{"formula": "cotunnite-type strontium dihydride", "xc": "PBEsol", "total (electronic + ionic) dielectric constant": 10.0}
{"formula": "Sc2In2GaN5 (scandium indium gallium nitride)", "sg": "R3m", "case": "(0001)-plane biaxial strain: -0.5%", "xc": "PBEsol", "lattice parameter along the a axis [Å]": 3.173, "unit-cell parameter c [Å]": 38.83, "crystal density [g cm⁻³]": 6.760, "mean NN distance [Å]": 2.226, "shortest N–X distance (X in the first shell) [Å]": 2.168, "longest center-to-vertex distance in the N coordination polyhedron [Å]": 2.312}
{"formula": "Al4B4N7P", "sg": "Pmm2", "xc": "rev-vdW-DF2", "mean atomic volume [Å3/atom]": 12.2}
{"formula": "Pb2TiZrO6", "sg": "Fm-3m", "xc": "MACE-MPA-0 (machine-learned potential)", "formation enthalpy [eV/atom]": -2.49}